TiNb2Ge6 (space group C222), neutral V(Ge) (next to 5 Ge, 2 Nb and 3 Ti), 36-atom supercell
functional: r²SCAN
density of states N(E) averaged over approximately EF ± 0.4 eV: 0.370 states/eV per atom

Ni6TiSiGe3 (space group P-6m2)
functional: PBEsol
density of states N(E) averaged over approximately EF ± 0.4 eV: 0.590 states/eV per atom
Ni6TiGe4–Ni6TiSi4 mixing energy (P-6m2 endmembers as reference): -17.94 meV/atom

AgNi5Se8 (space group I-4m2), neutral Se(Ni) (4-fold site), 28-atom supercell
functional: SG4
density of states N(E) averaged over approximately EF ± 0.4 eV: 0.590 states/eV per atom

TiPd9Al2 (space group P4/mmm)
functional: r²SCAN
density of states N(E) averaged over approximately EF ± 0.4 eV: 0.591 states/eV per atom

Sc2PdPt8Bi (space group I4/mmm), far configuration
functional: PBEsol
density of states N(E) averaged over approximately EF ± 0.4 eV: 0.509 states/eV per atom
energy of the pair relative to the two isolated defects: -0.024 eV

Ca2Pt3Zn (space group R-3m), neutral V(Zn), 24-atom supercell
functional: PBEsol
density of states N(E) averaged over approximately EF ± 0.4 eV: 0.436 states/eV per atom

Sc3RuGa2AlZn2 (space group Amm2)
functional: PBEsol
density of states N(E) averaged over approximately EF ± 0.4 eV: 0.752 states/eV per atom
Voigt–Reuss–Hill shear modulus: 41.72 GPa
Young's modulus E in the Hill approximation: 109.9 GPa
largest normal-mode wavenumber at the simulation cell's Brillouin-zone center: 316.9 cm^-1
Sc3RuGa2Al3–Sc3RuGa2Zn3 mixing energy (P-62m endmembers as reference): -0.101 meV/atom
isotropic Poisson ratio (VRH): 0.317

Mg2Sc3Cu (space group P4/mmm), Li(Mg), on 1 of 8 sublattice sites
functional: r²SCAN
density of states N(E) averaged over approximately EF ± 0.4 eV: 0.868 states/eV per atom